Simulation summary

When TiCoAl5 in #123 is calculated with HSE, the bulk modulus K is 125 GPa.
We ran GGA-PBEsol on CuZn2AlTe4 in #121 and found that its bulk modulus K is 54 GPa.
We ran HSE on CGeSi4 in #156 and found that its bulk modulus K is 108 GPa.
When PtZn2Si in P63/mmc is calculated with GGA-PBEsol, the bulk modulus K is 148 GPa.
When TaSbO5 in #85 is calculated with GGA-PBEsol, the bulk modulus K is 62 GPa.
We ran GGA-PBEsol on NbPt in Amm2 and found that its bulk modulus K is 230 GPa.
When Sr3CaS4 in #123 is calculated with MACE-MPA-0+D3(BJ) (machine-learned potential), the bulk modulus K is 56 GPa.
We ran PET-OMAD-S (machine-learned potential) on RbKCd2As2 in P-3m1 and found that its bulk modulus K is 28 GPa.
When Mg2LaTaO6 in #148 is calculated with GGA-PBEsol, the bulk modulus K is 156 GPa.
When Sr3Zn2O5 in #71 is calculated with MACE-MPA-0 (machine-learned potential), the bulk modulus K is 97 GPa.
When SnGe4Si in P3m1 is calculated with PET-OMAD-S (machine-learned potential), the bulk modulus K is 61 GPa.
When MgGa2Se4 in P-42m is calculated with PBEsol+D3(BJ)-ATM, the bulk modulus K is 44 GPa.